DFT results

According to r2SCAN, Si substituting for Al in InGaAlAs3 (P3m1) (25% Si) (remark: doubtful: the moment doesn't fit the electron count, so bands are partly filled on this k-mesh) has a total magnetization of the cell of 0.539 Bohr magnetons and a largest local spin magnetic moment μ_spin of 0.077 Bohr magnetons.
At the PBEsol level, a Vac_P^{×} center (site 2 of 2) in orthorhombic Al6P2AsSb3 (Pmm2) (48-atom cell) (remark: doubtful) shows a total magnetization of the cell of 0.333 Bohr magnetons and a largest local spin magnetic moment μ_spin of 0.033 Bohr magnetons.
According to r2SCAN, a Vac_Ca^{×} center in calcite CaCO3 (40-atom cell) has a total magnetization of the cell of 2 Bohr magnetons and a largest local spin magnetic moment μ_spin of 0.149 Bohr magnetons.
According to AM05, Zn substituting for Ga in a sheet of GaAlO3 (1 in 7) has a total magnetization of the cell of 1 Bohr magnetons and a largest local spin magnetic moment μ_spin of 0.139 Bohr magnetons.
At the LDA level, a Ga_Se^{×} center (site 5 of 6) in a sheet of In5GaSe6 (36-atom cell) (remark: doubtful) shows a total magnetization of the cell of 0.000 Bohr magnetons and a largest local spin magnetic moment μ_spin of 0.000 Bohr magnetons.
At the WC level, Ti substituting for Nb (site 2 of 2) in LaYNb2O8 (C2) (1 in 4) shows a total magnetization of the cell of 0.938 Bohr magnetons and a largest local spin magnetic moment μ_spin of 0.146 Bohr magnetons.
According to LDA, an In_Hg center in tetragonal HgMnTe2 (P-4m2) (1 in 8) (remark: doubtful) has a total magnetization of the cell of 0.001 Bohr magnetons and a largest local spin magnetic moment μ_spin of 4.337 Bohr magnetons.
At the HSE06 level, a Se_Mo^{×} center (site 4 of 4) in trigonal ordered MoS0.25Se1.75 (P3m1) (36-atom cell) (remark: doubtful) shows a total magnetization of the cell of 0.222 Bohr magnetons and a largest local spin magnetic moment μ_spin of 0.099 Bohr magnetons.
At the PBEsol level, a Rb_Ca center in PbFCl-type CaFCl (1 in 8) shows a total magnetization of the cell of 0.999 Bohr magnetons and a largest local spin magnetic moment μ_spin of 0.169 Bohr magnetons.
According to PBE+D3(BJ), a Vac_Ga^{×} center (site 1 of 3) in monoclinic ordered Ga1.5Al0.5O3 (Cm) (30-atom cell) has a total magnetization of the cell of 3 Bohr magnetons and a largest local spin magnetic moment μ_spin of 0.490 Bohr magnetons.
At the PBE level, a Vac_N^{×} center (next to 1 Al and 3 Y) in rhombohedral Y2AlN3 (R3) (24-atom cell) shows a total magnetization of the cell of 0.999 Bohr magnetons and a largest local spin magnetic moment μ_spin of 0.170 Bohr magnetons.
At the PBEsol level, a neutral H interstitial in Cu3PS4 (Pmn21) (32-atom cell) (remark: doubtful) shows a total magnetization of the cell of 0.406 Bohr magnetons and a largest local spin magnetic moment μ_spin of 0.056 Bohr magnetons.
According to PBEsol, a Se_Cl center in monoclinic KO3Cl (1 in 8) has a total magnetization of the cell of 1 Bohr magnetons and a largest local spin magnetic moment μ_spin of 0.193 Bohr magnetons.
At the PBEsol level, N substituting for O in HgPbO3 (R-3c) (8.33% N) shows a total magnetization of the cell of 1.048 Bohr magnetons and a largest local spin magnetic moment μ_spin of 0.588 Bohr magnetons.
At the PBE level, a Vac_In^{×} center in w-InN (36-atom cell) shows a total magnetization of the cell of 3.075 Bohr magnetons and a largest local spin magnetic moment μ_spin of 0.472 Bohr magnetons.
According to PBEsol+D3, a Bi_Si center in rhombohedral SiC (R3m) (under +2% of biaxial strain in the (111) plane, 1 in 16) (remark: doubtful) has a total magnetization of the cell of 0.155 Bohr magnetons and a largest local spin magnetic moment μ_spin of 0.003 Bohr magnetons.
According to r2SCAN, Cr substituting for V in KVH3 (Pm-3m) (1 in 8) has a total magnetization of the cell of 1 Bohr magnetons and a largest local spin magnetic moment μ_spin of 3.788 Bohr magnetons.
At the LDA level, a neutral S-on-Cd antisite in alpha-CdSO4 (Pmn21) (24-atom cell) shows a total magnetization of the cell of 2 Bohr magnetons and a largest local spin magnetic moment μ_spin of 1.272 Bohr magnetons.
At the PW91 level, a Vac_Mg^{×} center in tetragonal MgSb2O6 (P42/mnm) (36-atom cell) (remark: doubtful: the moment doesn't fit the electron count, so bands are partly filled on this k-mesh) shows a total magnetization of the cell of 1.144 Bohr magnetons and a largest local spin magnetic moment μ_spin of 0.449 Bohr magnetons.
According to PBEsol, an Au_Ni center in rhombohedral NiCO3 (R-3c) (1 in 8) has a total magnetization of the cell of 1.002 Bohr magnetons and a largest local spin magnetic moment μ_spin of 1.520 Bohr magnetons.
According to PBEsol, a C_N center (site 4 of 4) in α-Si3N4 (1 in 16) has a total magnetization of the cell of 1 Bohr magnetons and a largest local spin magnetic moment μ_spin of 0.355 Bohr magnetons.
At the HSE06+D3(BJ) level, a Vac_In^{×} center in trigonal InAs (P3m1) (36-atom cell) (remark: doubtful) shows a total magnetization of the cell of 1 Bohr magnetons.
At the PBE level, a neutral Li interstitial in MnMoO4 (P2/c) (24-atom cell) (remark: not the ground state) shows a total magnetization of the cell of 10.97 Bohr magnetons and a largest local spin magnetic moment μ_spin of 2.717 Bohr magnetons.
At the HSE06 level, a neutral Mn vacancy in MnVO4 (Cmmm) (24-atom cell) shows a total magnetization of the cell of 9 Bohr magnetons and a largest local spin magnetic moment μ_spin of 2.537 Bohr magnetons.